First-principles data

| crystal | case | theory | remark | result |
|---|---|---|---|---|
| hydroxylated m-HfO2(-111) (2.3 terminal OH, 2.3 bridging OH and 2.3 H2O per nm²) | reaction O-H* + AlMe3 → O-AlMe2* + CH4 (first ligand exchange), 1.31 nm² surface cell | r²SCAN+rVV10 | - | Al-O bond length of the newly formed bond in the product 1.85 Å |
| (0001)-oriented α-Al2O3 with a hydroxylated surface, 15.3 bridge-bonded OH per nm² | reaction O-AlH2(NEtMe2)* + H2O → O-AlH(OH)(NEtMe2)* + H2 (co-reactant's ligand exchange; following O-H* + AlH3(NEtMe2) → O-AlH2(NEtMe2)* + H2; the grafted Al is bonded to one O and one OH of the surface), 1.37 nm² surface cell | r²SCAN+rVV10 | other bonds change too | Al-O bond length of the newly formed bond in the product 1.85 Å; H-O bond length of the newly formed bond in the product 0.98 Å |